Computed values

According to r²SCAN, SiGe$_{2}$S$_{6}$ (space group Fdd2) (remark: doubtful: two programs disagree under PBEsol) has a lattice constant a of 11.16 Å and a lattice constant c of 7.956 Å.
According to WC, ordered In$_{0.25}$Al$_{0.75}$N (space group Pm) has a calculated band gap of 2.17 eV.
At the rev-vdW-DF2 level, HgSiAsH (space group P3m1) shows an elastic constant C33 of 16.88 GPa, an elastic constant C44 of 3.00 GPa and a Poisson's ratio (Hill average) of 0.259.
According to SevenNet-0+D3(BJ) (machine-learned potential), ordered RbLaS0.5Se1.5 (space group P3m1, #156) has a volume of 32.4 Å³/atom.
At the r²SCAN level, the V-Cr-Co-Al compound V$_{2}$CrCo$_{6}$Al$_{3}$ (space group Immm) shows a formation energy of -0.39 eV/atom.
At the r²SCAN level, the Ti-Ni-Ga compound TiNi$_{4}$Ga (space group F$\bar{4}$3m) shows a density of 8.171 g/cm³, a mean distance to the nearest neighbour of 2.464 Å, a lattice constant a of 6.592 Å and a mean distance from the Ti site to its 16 nearest neighbours of 2.763 Å.
At the v2-sregTM level, Sn$_{7}$Ge$_{4}$Si (space group P3m1) (+2.4% biaxial strain in the (0001) plane, other dimensions held) shows a density of states within about 0.4 eV of the Fermi level of 0.113 states/eV per atom.
At the SevenNet-0 (machine-learned potential) level, K$_{2}$Ti$_{2}$F$_{4}$BrCl$_{3}$ (space group I4mm) shows a volume of 22.2 Å³/atom.
At the HSE06 level, Rb$_{5}$AgSOTe (space group P4mm) shows a calculated band gap of 2.58 eV.
At the WC level, cubic perovskite rubidium magnesium trichloride (+0.5% biaxial strain in the (110) plane) (remark: without LO-TO splitting) shows a highest zone-center phonon of 293 cm-1.
At the GGA-PBEsol level, Ta2AlC (space group R3m) (on the lattice of V2AlC) shows a density of states within about 0.2 eV of the Fermi level of 0.243 states/eV per atom, a mean Fermi velocity of 6.995 10⁵ m/s, a Drude plasma energy (mean over directions) of 5.668 eV, a Drude plasma energy (in the basal plane) of 6.665 eV, a Drude plasma energy (along c) of 2.748 eV and a resistivity times mean free path, ρλ (mean over directions) of 12.44 10⁻¹⁶ Ω m².
According to r²SCAN, cesium magnesium arsenide (CsMg$_{4}$As$_{3}$) (space group P4/mmm) (remark: without LO-TO splitting) has a highest zone-center phonon of 316 cm-1.